Calculated properties

Mn2As (dimanganese arsenide) (P4/nmm), (101) surface, As-terminated, with Mn beneath | r2SCAN meta-GGA | E_vac − EF 4.75 eV
C8H6Br2Cl2CuN4 (P21/c), (011) surface, Cl-terminated, with N, half a layer of C2H2, C, Cl and C beneath, from the bulk band edges | r2SCAN+rVV10 | CBM depth below vacuum 4.91 eV